First-principles data

According to r2SCAN, MgNb₂Rh₃Bi₃ (Cc) has an electron effective mass m* of 0.76 m₀.

At the r2SCAN level, shirokshinite (KNaMg₂Si₄O₁₀F₂) shows an electron effective mass m* of 0.51 m₀.